| formula | space group | case | functional | result |
|---|---|---|---|---|
| CuI | - | 2D form, 2L, parallel, top-layer I over bottom-layer Cu | PBE+D3(BJ) | electron affinity χ 2.8 eV |
| Sn4CuAgNi2 | P2/m | - | PET-OMat-S (machine-learned potential) | V/N 19 Å3/atom |